| formula | symmetry | case | functional | calculated band gap Eg [eV] |
|---|---|---|---|---|
| cubic Y6Mg2N | No. 225 | biaxially strained by -1.6% in the (001) plane | PBEsol+D3(BJ) | 0.00 |